Simulation summary

Crystal & Symmetry & System & Method & BSE absorption cross-section at the first S K-edge peak [Mb] \\
\hline
2H-MoS2 & P63/mmc & - & the Bethe-Salpeter equation for an X-ray absorption spectrum (on r2SCAN's bands) & 0.44 \\
(SF3)(BF4) & No. 19 & element: S & the Bethe-Salpeter equation for an X-ray absorption spectrum (on r2SCAN's bands) & 1.49 \\
Ag2HgSiSe3S & No. 8 & - & the Bethe-Salpeter equation for an X-ray absorption spectrum (on r2SCAN's bands) & 0.23 \\
SO2 & Aea2 & - & the Bethe-Salpeter equation for an X-ray absorption spectrum (on r2SCAN's bands) & 0.56 \\